Relaxed structures from a DFT study of interstitial Zn at the Sb core of the 30° Shockley partial in AlSb (F-43m)

They can include metastable forms and reference structures, such as a clean host or a free molecule. Learned potentials proposed many of the starting structures, and made any amorphous part.

The defect in the dipole's cell (Al288Sb288Zn, charge +2), relaxed in r2SCAN:
577
Lattice="23.3494 -21.4254 1.0394 22.1577 21.4254 -0.9375 0 0 17.4789" pbc="T T T"
Sb 13.613 10.26 -0.399
Al 16.158 11.14 -0.259
Al 31.294 11.131 -0.33
Sb 18.738 6.692 -0.203
Sb 26.313 6.668 -0.177
Al 21.273 7.572 -0.172
Al 28.83 7.551 -0.238
Sb 21.233 10.242 -0.188
Sb 28.79 10.223 -0.242
Al 23.76 11.125 -0.184
Sb 16.183 13.818 -0.234
Al 18.724 14.702 -0.155
Al 26.272 14.685 -0.18
Sb 23.877 3.104 -0.087
Al 18.816 4.027 -0.125
Al 26.395 3.997 -0.118
Sb 23.754 13.799 -0.146
Sb 18.789 17.376 -0.064
Sb 26.294 17.361 -0.097
Al 24.012 0.432 0.043
Al 21.326 18.283 -0.037
Sb 21.498 -0.456 0.068
Al 16.581 0.446 0.071
Sb 19.139 -4.02 0.227
Sb 14.129 -0.505 0.165
Al 14.134 -3.191 0.313
Al 29.273 -3.117 0.254
Sb 31.91 -7.556 0.421
Sb 34.464 -3.907 0.416
Al 11.681 -6.883 0.504
Al 34.442 -6.608 0.524
Sb 11.706 -4.249 0.517
Sb 9.132 -7.637 0.643
Al 6.636 -3.157 0.773
Al 37.025 -3.063 0.91
Sb 6.687 -0.461 0.937
Al 4.237 0.486 1.044
Sb 44.897 -0.463 1.165
Al 42.397 0.447 1.231
Sb 4.605 3.143 1.313
Sb 37.193 -0.405 1.365
Al 7.165 4.023 1.394
Sb 7.231 6.698 1.49
Al 37.579 4.077 1.616
Sb 37.618 6.74 1.655
Al 9.775 7.561 1.704
Sb 12.446 3.068 1.818
Sb 35.072 3.257 1.809
Al 32.588 7.614 1.804
Sb 32.567 10.275 1.831
Al 12.341 11.182 1.762
Sb 14.916 6.692 1.873
Sb 30.095 6.676 1.939
Sb 17.433 10.254 1.937
Sb 10.425 -0.68 2.017
Al 14.97 4.022 1.966
Al 30.163 4 2.004
Sb 22.531 6.673 2.02
Al 17.455 7.582 1.967
Al 25.055 7.557 2.008
Sb 25.014 10.229 1.996
Al 19.969 11.136 1.994
Al 27.533 11.11 1.952
Sb 19.979 13.81 2.032
Sb 27.518 13.782 1.987
Al 22.507 14.699 2.049
Sb 32.741 -0.453 2.121
Sb 20.083 3.114 2.074
Sb 27.656 3.106 2.071
Al 22.609 4.003 2.085
Sb 22.557 17.374 2.141
Al 25.078 18.279 2.116
Sb 25.307 -0.46 2.223
Al 20.247 0.446 2.25
Al 27.819 0.434 2.182
Sb 17.739 -0.455 2.308
Al 12.807 0.435 2.265
Sb 20.398 -18.298 2.394
Al 22.914 -17.389 2.356
Sb 22.987 -14.714 2.44
Al 25.51 -13.819 2.45
Al 22.991 -6.69 2.45
Sb 22.932 -4.016 2.378
Al 17.881 -3.131 2.411
Al 25.454 -3.13 2.382
Al 17.969 -13.808 2.505
Sb 17.975 -11.136 2.533
Sb 25.542 -11.144 2.482
Al 20.491 -10.252 2.485
Al 28.071 -10.254 2.528
Sb 20.471 -7.578 2.469
Sb 28.07 -7.579 2.5
Sb 15.381 -4.04 2.505
Sb 30.565 -4.009 2.48
Al 33.092 -3.075 2.532
Al 15.419 -6.719 2.553
Al 30.602 -6.685 2.58
Al 10.391 -3.298 2.63
Al 35.056 0.718 2.618
Sb 33.164 -11.173 2.685
Al 12.934 -10.298 2.676
Sb 12.92 -7.632 2.713
Sb 35.716 -7.551 2.74
Al 7.869 -6.766 2.841
Sb 7.879 -4.099 2.905
Al 38.266 -6.696 2.981
Al 8.149 0.454 3.005
Sb 38.324 -4.019 3.069
Al 40.886 -3.142 3.169
Sb 3.075 -0.463 3.237
Al 0.581 0.458 3.3
Sb 41.151 -0.474 3.397
Al 38.653 0.399 3.502
Sb 8.49 3.082 3.556
Sb 38.802 3.1 3.75
Al 11.055 3.926 3.92
Sb 11.073 6.623 3.911
Al 36.366 7.605 3.861
Al 33.87 4.176 4.005
Sb 33.828 6.815 3.996
Al 13.606 7.569 4.028
Sb 13.612 10.257 3.971
Al 31.309 11.132 4.036
Al 28.837 7.564 4.128
Sb 28.797 10.236 4.126
Al 16.154 11.146 4.11
Sb 16.174 13.826 4.141
Sb 16.26 3.114 4.183
Sb 31.427 3.104 4.176
Al 18.798 4.01 4.235
Al 26.394 3.998 4.249
Sb 18.73 6.681 4.161
Sb 26.322 6.671 4.189
Al 21.264 7.567 4.196
Sb 21.233 10.239 4.179
Al 23.761 11.127 4.185
Sb 23.765 13.803 4.222
Al 18.715 14.703 4.219
Al 26.286 14.692 4.188
Al 31.523 0.409 4.331
Sb 23.88 3.108 4.276
Sb 18.77 17.377 4.319
Sb 26.335 17.373 4.27
Al 21.305 18.282 4.339
Sb 21.542 -0.455 4.42
Sb 29.022 -0.462 4.413
Al 24.048 0.439 4.398
Sb 24.16 -18.29 4.533
Al 26.69 -17.381 4.544
Al 16.408 0.45 4.452
Al 19.143 -17.4 4.596
Sb 26.773 -14.707 4.637
Al 21.726 -13.823 4.633
Sb 24.257 -7.58 4.643
Sb 19.154 -4.023 4.589
Sb 26.731 -4.023 4.589
Al 21.665 -3.128 4.554
Al 29.258 -3.123 4.631
Sb 13.881 -0.475 4.567
Sb 19.211 -14.72 4.672
Al 29.306 -13.814 4.703
Sb 21.747 -11.146 4.666
Sb 29.354 -11.135 4.725
Al 16.718 -10.262 4.73
Al 24.269 -10.255 4.663
Sb 16.698 -7.59 4.72
Al 19.209 -6.697 4.655
Al 26.785 -6.695 4.67
Al 14.095 -3.151 4.674
Sb 14.213 -11.164 4.828
Al 31.892 -10.244 4.844
Sb 31.915 -7.553 4.789
Sb 34.484 -3.905 4.78
Al 11.622 -6.708 4.879
Al 34.45 -6.608 4.889
Sb 11.589 -4.006 4.897
Sb 9.127 -7.623 5.011
Al 6.7 -3.166 5.135
Sb 6.967 -0.481 5.24
Al 35.116 0.717 5.234
Al 37.066 -3.097 5.258
Al 4.435 0.452 5.375
Sb 44.818 -0.462 5.561
Al 42.319 0.45 5.638
Sb 37.431 -0.473 5.714
Sb 4.621 3.126 5.673
Al 7.161 4.017 5.716
Sb 7.236 6.693 5.846
Al 37.606 4.079 5.955
Sb 37.628 6.741 6.025
Al 9.775 7.567 6.044
Sb 35.116 3.233 6.133
Al 12.341 11.185 6.127
Sb 12.408 3.038 6.186
Sb 14.903 6.675 6.238
Al 32.581 7.624 6.207
Sb 32.565 10.283 6.214
Al 14.948 3.999 6.324
Al 30.153 4.006 6.341
Sb 30.089 6.681 6.308
Al 17.446 7.572 6.325
Sb 17.429 10.246 6.302
Al 27.533 11.106 6.322
Sb 20.089 3.115 6.431
Sb 27.648 3.106 6.439
Al 22.614 4.004 6.449
Sb 22.534 6.674 6.384
Al 25.058 7.556 6.373
Sb 25.014 10.228 6.365
Al 19.967 11.13 6.36
Sb 19.982 13.804 6.396
Sb 27.514 13.777 6.362
Al 22.51 14.698 6.413
Sb 32.962 -0.393 6.473
Sb 22.565 17.374 6.499
Al 25.086 18.283 6.47
Sb 17.769 -0.46 6.593
Sb 25.273 -0.464 6.612
Al 20.27 0.447 6.577
Al 27.775 0.434 6.584
Al 22.903 -17.388 6.73
Sb 20.383 -18.296 6.768
Sb 22.982 -14.713 6.811
Al 25.504 -13.812 6.821
Sb 20.469 -7.576 6.844
Al 22.989 -6.692 6.823
Sb 15.383 -4.045 6.835
Sb 22.928 -4.019 6.752
Sb 30.591 -3.988 6.844
Al 17.883 -3.135 6.76
Al 25.449 -3.132 6.755
Al 12.653 0.419 6.798
Al 17.976 -13.806 6.873
Sb 17.977 -11.135 6.908
Sb 25.543 -11.137 6.85
Al 20.492 -10.251 6.857
Al 28.074 -10.246 6.899
Sb 28.08 -7.569 6.868
Al 15.424 -6.723 6.904
Al 30.615 -6.669 6.947
Al 33.123 -3.041 6.889
Al 12.934 -10.301 7.011
Sb 12.923 -7.636 7.006
Sb 33.164 -11.168 7.054
Sb 35.711 -7.548 7.113
Al 7.865 -6.775 7.219
Al 10.366 -3.288 7.193
Sb 7.858 -4.111 7.311
Al 38.259 -6.691 7.362
Sb 38.305 -4.012 7.468
Sb 3.12 -0.456 7.529
Al 40.865 -3.131 7.552
Al 0.62 0.459 7.616
Al 7.99 0.472 7.551
Sb 10.365 -0.665 7.815
Sb 41.056 -0.456 7.82
Sb 8.411 3.11 7.938
Al 38.55 0.474 7.963
Sb 38.785 3.147 8.135
Al 10.953 3.993 8.165
Al 36.362 7.611 8.227
Al 33.869 4.054 8.348
Sb 11.059 6.664 8.286
Sb 13.612 10.261 8.339
Sb 33.853 6.726 8.354
Al 13.61 7.575 8.385
Al 31.294 11.132 8.409
Sb 16.293 3.105 8.531
Sb 31.393 3.132 8.534
Sb 18.738 6.694 8.523
Al 28.83 7.551 8.501
Sb 21.233 10.242 8.549
Sb 28.79 10.224 8.497
Al 16.158 11.141 8.475
Sb 16.183 13.818 8.505
Al 31.61 0.47 8.616
Sb 23.879 3.104 8.643
Al 18.817 4.029 8.588
Al 26.396 3.997 8.621
Sb 26.313 6.668 8.56
Al 21.274 7.572 8.561
Al 23.761 11.125 8.554
Sb 23.754 13.799 8.593
Al 18.724 14.702 8.583
Al 26.272 14.685 8.559
Sb 26.293 17.361 8.643
Sb 29.101 -0.452 8.746
Sb 18.789 17.376 8.676
Al 21.327 18.283 8.702
Sb 14.139 -0.5 8.85
Sb 21.494 -0.456 8.798
Al 24.01 0.433 8.781
Al 16.592 0.452 8.785
Sb 24.169 -18.29 8.896
Al 26.699 -17.383 8.904
Al 21.655 -3.129 8.924
Al 19.144 -17.395 8.975
Sb 19.21 -14.717 9.046
Sb 26.776 -14.709 8.998
Al 21.726 -13.822 9.006
Sb 21.752 -11.145 9.036
Al 24.274 -10.253 9.034
Sb 24.265 -7.578 9.012
Al 19.197 -6.695 9.027
Al 26.792 -6.689 9.038
Sb 19.139 -4.017 8.957
Sb 26.743 -4.015 8.956
Al 14.134 -3.19 9.027
Al 29.273 -3.117 8.993
Al 29.31 -13.823 9.064
Sb 29.354 -11.142 9.093
Al 16.707 -10.263 9.1
Sb 16.683 -7.587 9.09
Sb 14.19 -11.142 9.197
Al 31.889 -10.247 9.214
Sb 31.91 -7.556 9.16
Al 11.681 -6.88 9.238
Sb 11.705 -4.244 9.246
Sb 34.464 -3.907 9.155
Al 34.442 -6.608 9.262
Sb 9.133 -7.635 9.38
Al 6.635 -3.16 9.509
Al 37.025 -3.064 9.649
Sb 6.688 -0.462 9.668
Al 4.236 0.485 9.783
Sb 44.898 -0.463 9.905
Al 42.397 0.447 9.971
Sb 37.194 -0.406 10.105
Sb 4.595 3.143 10.058
Al 7.147 4.031 10.126
Sb 7.222 6.703 10.23
Al 37.579 4.077 10.355
Sb 37.619 6.739 10.395
Al 9.762 7.568 10.438
Sb 12.433 3.094 10.515
Sb 35.073 3.257 10.548
Al 32.589 7.614 10.543
Al 12.34 11.183 10.498
Al 15.005 4.06 10.645
Sb 14.914 6.717 10.611
Sb 32.567 10.276 10.57
Sb 10.396 -0.676 10.747
Al 30.164 4 10.744
Sb 30.096 6.677 10.678
Al 17.464 7.588 10.687
Al 25.059 7.559 10.746
Sb 25.015 10.23 10.735
Sb 17.433 10.258 10.675
Al 19.971 11.137 10.73
Al 27.535 11.111 10.691
Sb 27.519 13.783 10.726
Sb 20.098 3.104 10.782
Sb 27.657 3.106 10.809
Al 22.628 4.005 10.818
Sb 22.533 6.674 10.755
Sb 19.979 13.81 10.771
Al 22.507 14.699 10.788
Sb 32.742 -0.453 10.86
Al 12.789 0.389 10.932
Al 27.821 0.434 10.921
Sb 22.556 17.374 10.881
Al 25.078 18.279 10.856
Sb 17.741 -0.456 11.028
Sb 25.308 -0.46 10.959
Al 20.259 0.434 10.989
Sb 20.398 -18.299 11.134
Al 22.914 -17.39 11.097
Sb 22.934 -4.018 11.115
Al 17.894 -3.137 11.148
Al 25.456 -3.131 11.121
Sb 22.987 -14.715 11.18
Al 17.97 -13.809 11.245
Al 25.509 -13.82 11.189
Sb 25.542 -11.144 11.221
Al 20.492 -10.253 11.223
Sb 20.472 -7.578 11.206
Sb 28.07 -7.579 11.239
Al 22.992 -6.692 11.188
Sb 15.391 -4.043 11.216
Sb 30.565 -4.009 11.219
Sb 17.976 -11.137 11.272
Al 28.07 -10.254 11.267
Al 15.422 -6.729 11.288
Al 30.602 -6.684 11.32
Al 33.092 -3.076 11.272
Sb 33.161 -11.168 11.428
Al 12.935 -10.298 11.414
Sb 12.92 -7.63 11.449
Al 10.39 -3.301 11.356
Al 35.056 0.718 11.358
Sb 35.715 -7.55 11.48
Al 7.871 -6.765 11.579
Sb 7.878 -4.096 11.644
Al 38.265 -6.696 11.72
Al 8.125 0.455 11.75
Sb 38.324 -4.02 11.809
Al 40.886 -3.142 11.909
Sb 3.075 -0.463 11.977
Al 0.581 0.458 12.04
Sb 41.151 -0.474 12.137
Al 38.653 0.399 12.241
Sb 8.469 3.081 12.294
Sb 38.802 3.1 12.49
Al 11.009 3.955 12.645
Al 36.366 7.605 12.6
Al 33.871 4.176 12.744
Sb 11.072 6.642 12.652
Sb 33.829 6.816 12.735
Sb 13.611 10.264 12.712
Zn 13.775 2.264 12.773
Al 13.606 7.578 12.771
Al 31.312 11.134 12.775
Sb 16.327 3.135 12.942
Sb 31.428 3.105 12.916
Sb 18.727 6.705 12.901
Sb 26.324 6.672 12.928
Al 21.279 7.572 12.936
Al 28.84 7.566 12.867
Sb 21.234 10.243 12.919
Sb 28.799 10.239 12.865
Al 16.156 11.146 12.85
Al 23.764 11.127 12.924
Sb 16.173 13.825 12.88
Al 26.287 14.692 12.928
Sb 23.884 3.107 13.015
Al 26.399 3.999 12.988
Al 18.953 4.059 12.969
Sb 23.765 13.803 12.961
Al 18.715 14.703 12.959
Sb 26.335 17.373 13.009
Al 24.056 0.437 13.137
Al 31.524 0.409 13.07
Sb 18.77 17.377 13.058
Al 21.305 18.281 13.079
Sb 21.55 -0.46 13.16
Sb 29.022 -0.461 13.152
Al 16.47 0.415 13.209
Sb 24.159 -18.29 13.277
Al 19.143 -17.401 13.336
Al 26.689 -17.38 13.291
Sb 19.159 -4.026 13.328
Sb 26.732 -4.023 13.329
Al 21.672 -3.134 13.293
Sb 13.879 -0.486 13.338
Sb 19.211 -14.721 13.413
Sb 26.771 -14.706 13.379
Al 21.726 -13.823 13.373
Al 29.302 -13.811 13.446
Sb 21.747 -11.146 13.406
Al 24.27 -10.255 13.402
Sb 24.258 -7.58 13.383
Al 19.213 -6.702 13.394
Al 26.786 -6.696 13.41
Al 14.107 -3.243 13.4
Al 29.258 -3.123 13.37
Sb 29.353 -11.133 13.466
Al 16.719 -10.264 13.469
Sb 16.7 -7.59 13.459
Sb 31.914 -7.551 13.529
Sb 34.483 -3.905 13.52
Sb 14.214 -11.163 13.567
Al 31.89 -10.242 13.587
Al 11.627 -6.709 13.617
Al 34.449 -6.607 13.629
Sb 11.578 -3.996 13.634
Sb 9.129 -7.619 13.75
Al 6.7 -3.166 13.877
Al 37.066 -3.097 13.998
Sb 6.961 -0.48 13.988
Al 35.116 0.717 13.973
Al 4.43 0.454 14.117
Sb 44.817 -0.462 14.3
Al 42.319 0.45 14.378
Sb 4.631 3.127 14.417
Sb 37.431 -0.473 14.454
Al 7.174 4.022 14.479
Sb 7.236 6.697 14.588
Al 37.605 4.079 14.694
Sb 37.628 6.741 14.764
Al 9.773 7.566 14.8
Sb 35.116 3.233 14.873
Al 32.582 7.625 14.946
Al 12.339 11.186 14.872
Sb 12.386 3.039 14.979
Sb 14.897 6.687 14.983
Sb 30.09 6.682 15.047
Sb 17.428 10.244 15.044
Sb 32.565 10.284 14.954
Al 14.986 4.02 15.133
Al 30.154 4.006 15.081
Sb 22.536 6.675 15.128
Al 17.449 7.571 15.085
Al 25.061 7.557 15.113
Sb 25.014 10.228 15.105
Al 19.968 11.128 15.103
Al 27.534 11.106 15.062
Sb 19.981 13.803 15.136
Sb 27.513 13.777 15.102
Sb 32.962 -0.393 15.213
Sb 20.099 3.108 15.197
Sb 27.648 3.106 15.18
Al 22.63 4.006 15.192
Al 22.51 14.697 15.154
Sb 22.564 17.373 15.239
Al 25.086 18.283 15.211
Al 20.287 0.435 15.32
Al 27.778 0.434 15.323
Sb 17.783 -0.468 15.367
Sb 25.276 -0.464 15.353
Sb 20.382 -18.297 15.509
Al 22.902 -17.388 15.471
Sb 22.929 -4.02 15.495
Al 17.896 -3.147 15.503
Al 25.451 -3.133 15.495
Sb 22.981 -14.713 15.552
Al 17.976 -13.806 15.612
Al 25.503 -13.811 15.562
Sb 17.977 -11.135 15.648
Sb 25.543 -11.136 15.591
Al 20.492 -10.252 15.597
Al 28.073 -10.246 15.641
Sb 20.47 -7.577 15.584
Sb 28.08 -7.568 15.609
Al 15.426 -6.728 15.644
Al 22.99 -6.693 15.563
Sb 15.388 -4.039 15.592
Sb 30.59 -3.987 15.584
Al 33.123 -3.041 15.629
Al 12.634 0.392 15.616
Al 12.935 -10.3 15.75
Sb 12.923 -7.634 15.747
Al 30.615 -6.668 15.688
Sb 33.164 -11.17 15.794
Sb 35.711 -7.548 15.853
Al 10.365 -3.296 15.948
Al 7.865 -6.777 15.961
Al 38.259 -6.691 16.102
Sb 7.857 -4.113 16.051
Sb 38.305 -4.013 16.207
Al 40.865 -3.132 16.292
Sb 3.118 -0.456 16.27
Al 7.982 0.479 16.3
Al 0.619 0.459 16.355
Sb 10.341 -0.679 16.577
Sb 41.056 -0.456 16.56
Al 38.55 0.475 16.702
Sb 8.45 3.111 16.681
Sb 38.784 3.148 16.875
Sb 11.066 6.65 17.021
Al 36.362 7.612 16.966
Al 10.995 3.973 17.134
Al 33.869 4.054 17.087
Sb 33.853 6.726 17.093
Al 13.609 7.574 17.152
Sb 16.294 3.104 17.315
Sb 31.393 3.133 17.274
Al 31.61 0.471 17.356
Sb 29.101 -0.451 17.486
Sb 24.171 -18.29 17.636
Al 26.702 -17.383 17.645
Al 19.142 -17.394 17.714
Sb 26.777 -14.708 17.738
Al 21.726 -13.821 17.746
Sb 26.743 -4.014 17.696
Al 21.654 -3.129 17.665
Sb 19.21 -14.716 17.785
Al 29.312 -13.824 17.811
Sb 21.752 -11.144 17.776
Sb 29.355 -11.143 17.833
Al 16.706 -10.261 17.839
Al 24.273 -10.252 17.774
Sb 16.681 -7.583 17.834
Sb 24.265 -7.577 17.753
Al 19.197 -6.697 17.767
Al 26.792 -6.688 17.778
Sb 14.19 -11.141 17.937
Al 31.891 -10.248 17.955
